ωB97M-V with measured sublimation enthalpies run on overall reaction Mo(C6H6)(CO)3(g) + 6 O2(g) → Mo(s) + 6 CO2(g) + 3 CO(g) + 3 H2(g) (remark: this method missed its lab check) finished: reaction enthalpy at 298 K = -24.40 eV
ωB97M-V with measured sublimation enthalpies run on the reaction Ir(acac)(CO)2(g) + 3 NH3(g) → Ir(s) + 3 HCN(g) + 4 CO(g) + 13/2 H2(g), acac: acetylacetonate (remark: this method missed its lab check) finished: reaction enthalpy at 298 K = 8.24 eV